First-principles data

Eu1 Ru2 Si2 [I4/mmm, #139]
functional: r²SCAN
incompressibility: 113 GPa

BaPdZrS3 [P21/m]
functional: r²SCAN
incompressibility: 63 GPa

Lu6 O17 Si4 [P2/c, #13]
functional: r²SCAN
incompressibility: 132 GPa

Mn3 Ni1 O12 Y4 [P-1, #2]
functional: r2SCAN+U
incompressibility: 184 GPa